Calculated properties

* interstitial hydrogen at the (11-21) twin boundary in TaN (WC structure type), most favorable segregation site, 1 solute per 0.66 nm²: DFT-r2SCAN closest H-Ta separation at the solute atom 1.77 Å, closest H-N separation at the solute atom 2.18 Å, q_Bader of the H solute -0.51 e, V_Vor(H solute) 7.7 Å^3